According to r2SCAN meta-GGA, SiC3 (P-4m2, #115) (remark: doubtful: the cell and its end members may not have kept one structure) has a mixing energy relative to C and Si in the Fd-3m structure of 382.4 meV atom⁻¹. At the PET-OMat-S (machine-learned potential) level, Si7C (P-43m, #215) shows a mixing energy relative to C and Si in the Fd-3m structure of 160.9 meV atom⁻¹. According to GGA-PBE, Si3C (P-4m2, #115) (remark: doubtful: it includes the strain energy of another functional's geometry) has a mixing energy relative to C and Si in the Fd-3m structure of 243.4 meV atom⁻¹. At the PET-OMAD-S (machine-learned potential) level, Si5C3 (P-43m, #215) shows a mixing energy relative to C and Si in the Fd-3m structure of 131.7 meV atom⁻¹.